formula & space group & theory & alloy formation enthalpy from the Cmcm parent compounds CrB and MoB [meV atom⁻¹] \\
\hline
CrMoB2 & Amm2 & RPA@r²SCAN & 27.99 \\